Computed values

r2SCAN+rVV10 run on F-covered Au(100) at a coverage of 3.0 F atoms/nm², starting from the clean surface, reaction 1/2 F2(g) → F(surface), surface unit cell of 1.34 nm² (remark: this method missed its lab check) finished: average ΔE of reaction over the coverage range from zero to the present coverage = -2.26 eV, mean differential reaction energy over the coverage step from 0.7 per nm² to this coverage = -2.27 eV
LAK on r2SCAN geometries run on Ge:V (Fd-3m, [V] = 3.4×10²⁰ cm⁻³, 0.781% of Ge sites), periodically repeated neutral dopants, lattice constants fixed at the undoped r2SCAN values, no SOC, L-point conduction band edge (remark: not checked against measurements) finished: V contribution to the conduction band minimum = 0.2 %, spin splitting at the bottom of the conduction band (E_minority − E_majority) = 0.005 eV
r²SCAN run on amorphous InGaZnO_x (In/Ga/Zn molar ratio 3/2/1), O atom (bonded to 1 In and 2 Ga at 1.84 to 2.21 Å), pristine, quenched model 6 (remark: such values missed their lab check; a learned potential made the glass) finished: ¹⁷O quadrupole coupling C_Q (eQV_zz/h) = -5.12 MHz, η (EFG) = 0.89
rev-vdW-DF2 run on Ag(111) with no preadsorbed species, band of the antisymmetric C-H stretch of CH3 bonded to N (4 modes per cell) at the reacting site after the step SiMe3(NMe2) → SiMe3* + NMe2*, 1.2 nm² supercell (remark: not checked against measurements; the product may have lower forms) finished: IR intensity per cell from the dynamic dipole normal to the surface = 39 km/mol
B3LYP-D4/C-PCM with no outer waters run on aqueous [TiF2(OH)3(H2O)]²⁻, octahedral, doublet finished: shortest bond distance d(Ti–F) = 1.981 angstrom, largest titanium–fluorine bond distance = 2.028 angstrom, shortest titanium–hydroxide bond length = 2.002 angstrom, longest Ti–OH bond = 2.053 angstrom, bond length R(Ti–OH₂) = 2.432 angstrom
transition-state theory on rev-vdW-DF2//r2SCAN+rVV10 run on hydroxylated monoclinic ZrO2(001) surface bearing 7.5 bridging OH per nm², reaction O-H* + WF6 → O-WF5* + HF (first ligand exchange), 1.07 nm² surface cell (remark: r2SCAN+rVV10 missed its lab check on barriers) finished: base-10 logarithm of the forward reaction rate (s⁻¹ per vacant site) for the gaseous reactant at 1 Torr and 200 °C = 2.7, base-10 logarithm of the forward reaction rate (s⁻¹ per vacant site) for the gaseous reactant at 1 Torr and 300 °C = 2.2, base-10 logarithm of the forward reaction rate (s⁻¹ per vacant site) for the gaseous reactant at 1 Torr and 400 °C = 1.9, log10 k for the surface reaction of the adsorbed reactant (k in s⁻¹, 100 °C) = 2.0, log10 k for the surface reaction of the adsorbed reactant (k in s⁻¹, 200 °C) = 4.2, log10 k for the surface reaction of the adsorbed reactant (k in s⁻¹, 300 °C) = 5.6
CCSD(T) with measured sublimation enthalpies and rev-vdW-DF2's formation energy of the solid run on reaction 2 Ta(CH3)3Cl2(g) + 13/4 [AlH(CH3)2]2(g) → Ta2Al(s) + 3/2 Al(CH3)3(g) + 4 Al(CH3)2Cl(g) + 13/2 CH4(g) finished: enthalpy change of the reaction at 298 K = -5.80 eV
PBEsol at r2SCAN's lattice run on GaN, manganese–phosphorus complex (MnGa–PN), charge +1, Cs but nearly C3v symmetry, local vibrational mode: the 3rd highest of 3, in a phonon gap (remark: its lab check passed, but had no case like this) finished: harmonic frequency = 412 cm-1
r2SCAN ΔSCF on r2SCAN+rVV10 geometries run on β-Si3N4 (10-10) with surface densities of 4.5 nm⁻² for NH2 and 4.5 nm⁻² for NH, surface N atom (bonded to 2 H, and to O of the adsorbate; donating an H bond to N; 0.6 Å above the adsorbate-free surface's top heavy atom) beside reacted O3 (split into H2NO (with NH2 from the slab, with no bond to the surface) and O2 (on Si)), coverage 0.76 × 10¹⁴ cm⁻² (remark: its lab check passed, but had no case like this; other products may be lower) finished: N 1s initial-state shift vs. the substrate line = 3.41 eV
HISS run on Ga_As centre near the interface of HfO2-capped GaAs(110), IF 1, upper (110) GaAs face against HfO2, depth 7.3 Å in GaAs, NN: 4 Ga (remark: one site in one model; the same calculation in HSE06 missed its lab check) finished: (+1/0) charge transition level above the VBM of GaAs = 0.11 eV, (0/-1) charge transition level above the VBM of GaAs = 0.46 eV, (-1/-2) charge transition level above the VBM of GaAs = 0.83 eV
HSE06 run on ordered In0.25Al0.75P (space group P-43m, #215), substitutional copper on the aluminum site (CuAl), ordered phase of the alloy (remark: this method missed its lab check on levels) finished: no-phonon line energy for electron trapping by the defect in charge state -1 = 1.13 eV, reorganisation energy λ for electron capture by a centre of charge -1 = 0.19 eV, avg. phonon energy (e⁻ capture at q = -1) = 33 meV, S (Huang–Rhys, lower bound) for e⁻ capture at q = -1 = 5.7, classical barrier height Eb for radiationless electron capture at defect charge -1 = 1.16 eV, PL band maximum ħω_max for radiative capture of a CBM electron in charge state -1 = 0.94 eV
r²SCAN run on Ru interstitial in a-SrTiO3, charge state q = 0, lowest-energy site per supercell, averaged over supercells (remark: not checked against measurements; a learned potential made the glass) finished: E_sol (ref. bulk Ru) = 2.60 eV, solution energy relative to a free Ru atom = -3.67 eV
HSE06 on r2SCAN+rVV10 geometries run on P21/c ZrO2 with 6.25% Al on the cation sublattice, 1.56% compensating vacancies on the O sublattice and sequential dopant filling of adjacent (010) cation planes (indexed in the polar cell), Zr30Al2O63 supercell, zero stress (remark: not checked against measurements) finished: HOMO offset relative to the polar orthorhombic Pca2_1 phase, with levels aligned at the anions = 0.04 eV, CBM position referenced to the CBM of the polar Pca21 phase, using anion alignment = -0.03 eV
HSE06 run on cubic diamond (C), arsenic–carbon complex (As_C–C_i), charge 0, spin 1/2, about Cs symmetry, nucleus: C with 3 C at 1.33 to 1.40 Å, part of the defect and with the most spin (remark: its atoms moved far from the named sites) finished: principal ¹³C hyperfine coupling constant of smallest magnitude = 0.98 MHz, ¹³C hyperfine tensor eigenvalue with the second-largest absolute value = 1.91 MHz, largest-magnitude principal value of the ¹³C hyperfine tensor = 238 MHz, core spin-polarisation contribution to the ¹³C Fermi contact term = -93.4 MHz
r2SCAN+rVV10 run on (100) germanium with a 2×1 dimer reconstruction and every dimer atom singly Br-terminated, etch step (*Ge)2(*GeBr)GeBr + H2O(g) + H2O(g) → (*Ge)2(*GeBr)Ge(OH) + HBr(g) + H2O(g) (H2O replacing Br, with a second H2O as the proton's relay), 1.28 nm² supercell (remark: not checked against measurements) finished: coadsorption energy E_coads of both reactant molecules (negative = bound) = -1.01 eV, E(separated products) − E(separated reactants) = 0.71 eV, ΔE_rxn from isolated reactants to adsorbed products (before desorption) = -0.10 eV, E_des (both gaseous products together) = 0.81 eV
r2SCAN with a full core hole run on amorphous InGaZnO_x (In/Ga/Zn molar ratio 5/1/6), O atom (neighbours Zn at 1.94 Å (which has 4 O), Zn at 1.94 Å (4 O), In at 2.14 Å (6 O); 3.61 Å from the defect) at an O vacancy (charge 0; the missing O was bonded to 1 In and 3 Zn; nearest metals In at 1.8 Å, Zn at 1.9 Å, Zn at 2.1 Å, Zn at 2.7 Å and Zn at 3.7 Å) (remark: such values missed their lab check; a learned potential made the glass) finished: O K-edge NEXAFS onset shift referenced to the same atom without the defect = -0.10 eV, ΔE_centroid (O K-edge XAS, relative to the same atom without the defect) = 0.32 eV
r2SCAN+rVV10 run on non-crystalline Si4O5N2, one H2O molecule, at one cell's bottleneck, in a ring of 7 Si, 3 N and 4 O atoms, centred 2.07 Å from the nearest atom of the undisturbed glass, closest contact H to O 1.73 Å, at the transition state (remark: a learned potential made the glass; for the intact gas, which may also react with the glass; a lower path may be missing) finished: q_Bader(molecule) = -0.04 e, largest bond distance within the molecule = 0.975 angstrom, max. atomic displ. (host atoms) = 0.27 angstrom, host strain energy = 1.15 eV
B3LYP-D4/C-PCM with no outer waters run on aqueous-phase [AgBr(H2O)2], distorted T-shaped, singlet finished: interatomic distance between bonded silver and bromine atoms = 2.515 angstrom, shortest silver–water bond length = 2.293 angstrom, maximum Ag–O(water) bond length = 2.580 angstrom
r²SCAN run on ZrSi2 (space group Cmcm, #63), vacancy-mediated migration of rhodium, on Si's site, paired with a Si vacancy, axes c < a < b finished: Q_Bader(Rh), lowest-energy state = -0.92 e, local magnetic moment on Rh in the most stable configuration = 0 μ_B, relaxation volume Ω_rel of the lowest-energy state = -3.7 Å3, minimum Rh-Si distance in the ground state = 2.52 angstrom, minimum Rh-Zr distance in the ground state = 2.84 angstrom
HSE06 on r2SCAN geometries run on amorphous gallium-zinc oxide (2:1 Ga:Zn), Ga atom (bonded to 4 O at 1.81 to 1.86 Å), pristine, quenched model 7 (remark: such values missed their lab check; a learned potential made the glass; the sign means little, as η is near 1) finished: ⁷¹Ga NMR quadrupolar coupling parameter C_Q = -11.0 MHz
r²SCAN run on amorphous indium-gallium oxide (1:2 In:Ga), Ga atom (bonded to 4 O at 1.82 to 1.86 Å), pristine, quenched model 7 (remark: such values missed their lab check; a learned potential made the glass) finished: ⁷¹Ga NMR quadrupolar coupling parameter C_Q = 12.4 MHz, η (EFG) = 0.87
LAK on r2SCAN geometries run on amorphous InGaZnO4 (a-InGaZnO4), O atom (bonded to 1 In, 1 Ga and 2 Zn; 3.13 Å from the defect) at an O vacancy holding one H (charge -1; as H on metal; the missing O was bonded to 3 In; nearest metals In at 1.7 Å, In at 1.8 Å, In at 2.2 Å, Zn at 3.1 Å and In at 3.2 Å) (remark: such values missed their lab check; a learned potential made the glass; it may ionize in a larger cell; metals trap two of the electrons, and in HSE06 such forms are almost never as stable as charge +1) finished: ¹⁷O quadrupole coupling C_Q (eQV_zz/h) = -2.24 MHz
r²SCAN run on amorphous indium-gallium oxide (2:1 In:Ga), O atom (bonded to 3 In; 2.72 Å from the defect) at interstitial H (charge +1; as a hydroxyl; nearest metals Ga at 2.4 Å, In at 2.6 Å, Ga at 2.7 Å, In at 2.7 Å and Ga at 2.8 Å) (remark: not checked against measurements; a learned potential made the glass; without the cell's charged background, about 0.2 eV higher per unit of positive charge; with the core hole its sign may differ) finished: O 1s binding energy shift in the initial-state approximation, relative to the O mean in the pristine film = 0.06 eV, initial-state chemical shift of the O 1s XPS binding energy from the same atom's defect-free value = 0.17 eV
HISS run on hexagonal La2O3, substitutional nickel on the lanthanum site (NiLa), total magnetic moment 3 μB for q = 0 and 2 μB for q = -1 (remark: the carrier changes its orbital on the way; such barriers missed their lab check, and real ones can be far lower) finished: Marcus activation energy for electron capture by the defect in charge state 0 = 1.12 eV